According to vdW-DF3-opt1, a (110) slab of Ca2Nb2O7 [C2/m] (10.9 Å film) (remark: doubtful: it includes the strain energy of another functional's geometry) has a specific surface energy of 0.87 J/m^2.

According to GGA-PBEsol, a (001) slab of Sc5Co2 [C2/c] (6.3 Å film) has a density of states N(E) averaged over approximately EF ± 0.2 eV of 1.121 states/eV per atom.

According to r²SCAN, MgIrRhAl [F-43m] has a density of states N(E) averaged over approximately EF ± 0.2 eV of 0.247 states/eV per atom and a mean magnitude of the group velocity on the Fermi surface of 9.951 10⁵ m/s.

At the r²SCAN level, BeZnSiGeAs4 [I-4] shows a calculated bandgap energy of 0.97 eV.

At the HSE12s level, NaBaHgBi [F-43m] shows a calculated largest energy gap near the Fermi level of 0.948 eV and a calculated energy gap between occupied and unoccupied states of 0.948 eV.

According to HSE, a (110) slab of beta-PbO2 [P4_2/mnm] (7.1 Å film) has a calculated bandgap energy of 1.34 eV. In experiments on bulk PbO2 (β, P42/mnm), the optical gap is 1.7 eV.

According to DFT-LDA, the (010) surface of Al3BP3As [Pmm2] (9.3 Å film) has a CBM depth below vacuum of 5.15 eV.

At the r2SCAN+SOC level, La2BiTe [I4_1/amd] shows a density of states N(E) averaged over approximately EF ± 0.4 eV of 0.513 states/eV per atom.

According to r²SCAN, Ir substituting for Si in Fe5Si3 [P63/mcm] (1 in 12) (remark: doubtful: the cells may differ in a second way, such as a distortion that only some of them made, so their differences needn't come from the stated change) has a density of states N(E) averaged over approximately EF ± 0.4 eV of 0.588 states/eV per atom, a spin polarisation near the Fermi level of -49.30 %, a net μ_spin per cell of 41.66 μ_B and a highest spin magnetic moment among all atomic sites of 2.940 μ_B.

According to WC, Cu replacing Rh (13-fold site) in MoRh3Al2 [P4/mmm] (1 in 12) has a density of states N(E) averaged over approximately EF ± 0.4 eV of 0.451 states/eV per atom.

According to GGA-PBEsol, Sc2Ru6B [Fm-3m] has a density of states N(E) averaged over approximately EF ± 0.4 eV of 1.275 states/eV per atom.

According to SCAN+rVV10, a (100) slab of CaPtGe [Imm2] (10.8 Å film) (remark: doubtful: it includes the strain energy of another functional's geometry) has a specific surface energy of 1.38 J/m^2.

At the MACE-MPA-0 (machine-learned potential) level, Ba5Bi2O2 [C2/m] shows a V/N of 36.4 Å3/atom.

At the r²SCAN level, ordered Pb2SnTe1.5Se1.5 [C2/m] shows a ΔEf of -0.48 eV per atom.

At the TASK level, a (001) slab of Ca2NbN3 [C2/c] (10.5 Å film) shows a calculated Eg (direct) of 2.784 eV.

According to r2SCAN+SOC, Ba replacing Sr (9-fold site) in Sr5Ag2In [Fmmm] (1 in 20) (remark: doubtful: it includes the strain energy of another functional's geometry) has a substitutional energy of 0.11 eV.

According to BEEF-vdW, a (110) film of MoNi2Zn (about 7 Å thick, with Cr for the outermost Mo) has a WF of 4.67 eV.

At the HSE06+D3(BJ) level, Pd substituting for Ga in hexagonal GaTe [P63/mmc] (1 in 16) (remark: doubtful: it includes the strain energy of another functional's geometry) shows a substitutional energy of 1.34 eV.

At the HSE level, PbTi2O5 [Pmmn] shows a calculated largest energy gap near the Fermi level of 4.067 eV and a calculated energy gap between occupied and unoccupied states of 4.067 eV.

At the EAM (force field) level, Au9Cu2Ag [Cmmm] shows a B0 of 159 GPa.

At the mBEEF level, a (10-10) slab of In3P2As [P6_3mc] (7.3 Å film) shows a CBM depth below vacuum of 4.07 eV.

At the rev-vdW-DF2 level, neutral antisite Si on the Nb sublattice in TiSiNbGe3 [C2] (36-atom cell, from the pure elements) (remark: doubtful: it includes the strain energy of another functional's geometry) shows a formation energy of 3.84 eV.

According to HSE, HgP2 [P6_3/mmc] has a calculated Eg (direct) of 0.330 eV.

According to GGA-PBEsol, a neutral O vacancy (2-fold site) in K2SrCr2O8 [R-3m] (52-atom cell, from the pure elements) (remark: doubtful: the cell's symmetry or starting geometry may have kept it from a lower structure) has a formation energy of 4.11 eV.